Computed values

## HfCuAu (I4mm)
DFT-r2SCAN results
average Bader volume per Hf atom: 13.8 Å³
average Bader volume per Cu atom: 14.5 Å³
average Bader volume per Au atom: 21.8 Å³

## K4Au8Ga (C2/m)
DFT-r2SCAN results
average Bader volume per K atom: 20.9 Å³
average Bader volume per Au atom: 28.3 Å³
average Bader volume per Ga atom: 17.1 Å³